First-principles data

Q: What does WC give for a neutral As vacancy in Ni2PAs in C2/m (32-atom cell)?
A: The density of states within about 0.4 eV of the Fermi level is 0.510 states/eV per atom.

Task: estimate the PBE result for a neutral H interstitial in Ta3Sb in Pm-3n (32-atom cell).
Answer: density of states within about 0.4 eV of the Fermi level 0.425 states/eV per atom